{"formula": "SrYBS4", "sg": "P21/m", "case": "Zn substituting for B, 1 in 4", "xc": "DFT-HSE06", "theoretical widest gap near the Fermi level [eV]": 2.220, "theoretical gap between filled and empty levels [eV]": 0.000}
{"formula": "NbMo3Se8", "sg": "P-6m2", "case": "neutral Se vacancy (site 4 of 4), 36-atom cell", "xc": "rev-vdW-DF2", "density of states within about 0.4 eV of the Fermi level [states/eV per atom]": 0.302}
{"formula": "intermetallic MnCo3Ga2", "sg": "P-3m1", "case": "neutral Co antisite on the Ga site (CoGa) (site 1 of 3), 36-atom cell, from the pure elements", "xc": "DFT-r2SCAN", "formation energy [eV]": 0.40}
{"formula": "Y2Ni2Te (yttrium nickel telluride)", "sg": "P-6m2", "case": "(11-20) surface plane, 6.0 Å film", "xc": "HSE03", "density of states within about 0.2 eV of the Fermi level [states/eV per atom]": 0.428}
{"formula": "cubic Laves phase Co2Nb", "case": "Rh substituting for Co (RhCo), 1 in 16", "xc": "r2SCAN+rVV10", "density of states within about 0.4 eV of the Fermi level [states/eV per atom]": 1.407}
{"formula": "Mn3Co2", "sg": "C2/m", "xc": "DFT (LDA)", "density of states within about 0.2 eV of the Fermi level [states/eV per atom]": 1.432}
{"formula": "TaHfSSe3", "sg": "P3m1", "case": "neutral Ta antisite on the Hf site (TaHf), 24-atom cell", "xc": "mBEEF", "density of states within about 0.4 eV of the Fermi level [states/eV per atom]": 0.420}
{"formula": "B4PAs2Sb(11-20) slab", "sg": "R3m", "case": "5.1 Å film", "xc": "DFT (LDA)", "remark": "doubtful", "work function [eV]": 5.51}
{"formula": "ZrHfSSe3", "sg": "Cm", "xc": "HSE06+D3", "theoretical smallest direct gap [eV]": 1.228}
{"formula": "L12 Sn3U", "xc": "DFT-PBEsol", "remark": "not the ground state", "formation energy [eV per atom]": -0.15, "lab value": "formation enthalpy = -96.6 kJ/mol (298 K)"}
{"formula": "Ca2Co5Ge4 (calcium cobalt germanide)", "sg": "C2/m", "xc": "PET-OMat-S (machine-learned potential)", "bulk modulus [GPa]": 85}
{"formula": "RhPd4Ni4", "sg": "I4/mmm", "case": "(100) surface, 7.9 Å film", "xc": "DFT-PBEsol", "net magnetic moment [μB per atom]": 0.62}
{"formula": "intermetallic VSn2(0001) slab", "sg": "P6222", "case": "9.7 Å film", "xc": "HSE12", "remark": "doubtful", "work function [eV]": 4.15}
{"formula": "WNb2Se2Te4", "sg": "P3m1", "case": "neutral Se vacancy defect (VSe) (site 2 of 2), 36-atom cell", "xc": "TASK", "density of states within about 0.4 eV of the Fermi level [states/eV per atom]": 0.597}
{"formula": "intermetallic La3ScZn4(110) slab", "sg": "P4/mmm", "case": "9.8 Å film", "xc": "DFT-PBEsol", "surface energy [J/m²]": 0.94}
{"formula": "BaLaAl2Ge2 (barium lanthanum aluminum germanide)", "sg": "P-3m1", "case": "(11-20) surface plane, 8.6 Å film", "xc": "DFT-HSE06", "work function [eV]": 3.61}
{"formula": "Sc2TeS", "sg": "R3m", "case": "neutral S antisite on the Te site (STe), 28-atom cell, from the pure elements", "xc": "DFT-r2SCAN", "formation energy [eV]": -0.96}
{"formula": "Al2Cs2P2O9", "sg": "P-1", "case": "Si substituting for Al (SiAl), 1 in 4", "xc": "DFT-r2SCAN", "theoretical widest gap near the Fermi level [eV]": 5.433, "theoretical gap between filled and empty levels [eV]": 0.000}
{"formula": "Ti3Ni3Ge2Si", "sg": "P-62m", "case": "(10-10) surface, 10.7 Å film", "xc": "DFT-HSE06", "work function [eV]": 3.67}
{"formula": "Pd4CuGaAs (palladium copper gallium arsenide)", "sg": "P4/mmm", "case": "neutral Ga vacancy defect (VGa), 28-atom cell", "xc": "EV93", "density of states within about 0.4 eV of the Fermi level [states/eV per atom]": 0.284}
{"formula": "Zr4Co7Ge6 (zirconium cobalt germanide)", "sg": "Im-3m", "xc": "GAM", "density of states within about 0.4 eV of the Fermi level [states/eV per atom]": 0.610}
{"formula": "NaAg2AlF6 (sodium silver aluminum fluoride)", "sg": "R-3", "xc": "DD-r2SCANH", "theoretical widest gap near the Fermi level [eV]": 7.205, "theoretical gap between filled and empty levels [eV]": 7.205}
{"formula": "intermetallic Nb3WPt2Al6", "sg": "R3m", "xc": "DFT-PBEsol", "formation energy [eV per atom]": -0.58}
{"formula": "CdZn2Te3 (cadmium zinc telluride)", "sg": "Cmc21", "case": "(100) surface plane, 19.7 Å film", "xc": "DFT-HSE06", "ionization potential [eV]": 5.77}
{"formula": "Co3ZnGa2", "sg": "P4/mmm", "xc": "HISS", "density of states within about 0.4 eV of the Fermi level [states/eV per atom]": 0.189}
{"formula": "Na2Li2ZrS4 (sodium lithium zirconium sulfide)", "sg": "C2/m", "xc": "DFT-r2SCAN", "formation energy [eV per atom]": -1.62}
{"formula": "alpha-SrSiO3", "case": "Na substituting for Sr (NaSr) (site 2 of 2), 1 in 6", "xc": "GAM", "remark": "doubtful: it includes the strain energy of another functional's geometry", "substitution energy [eV]": 4.86}
{"formula": "MoCrCN(11-20) slab", "sg": "P3m1", "case": "7.0 Å film", "xc": "r2SCAN+rVV10", "work function [eV]": 4.18}
{"formula": "CdSe (cadmium selenide)", "sg": "Fm-3m", "case": "Y substituting for Cd (YCd), 1 in 16", "xc": "DFT-r2SCAN", "density of states within about 0.4 eV of the Fermi level [states/eV per atom]": 0.063}
{"formula": "intermetallic HfZn3Ga3", "sg": "R-3m", "xc": "DFT-PBEsol", "elastic constant C33 [GPa]": 157.0, "elastic constant C44 [GPa]": 36.72, "Poisson's ratio (Hill average)": 0.259}
{"formula": "2H-MoTe2", "sg": "P63/mmc", "case": "Se substituting for Te (SeTe), 25% Se", "xc": "RS-DDH", "theoretical widest gap near the Fermi level [eV]": 0.899, "theoretical gap between filled and empty levels [eV]": 0.899, "lab value": "undoped MoTe2 (P63/mmc): band gap = 1.0 eV (single crystal, resistivity versus temperature)"}
{"formula": "intermetallic SrCo2Zn3", "sg": "P6/mmm", "case": "neutral Sr vacancy defect (VSr), 36-atom cell", "xc": "DFT-PBEsol", "remark": "doubtful: the moment doesn't fit the electron count, so bands are partly filled on this k-mesh", "net spin moment of the cell [μB]": 0.678, "largest spin moment on one atom [μB]": 1.057}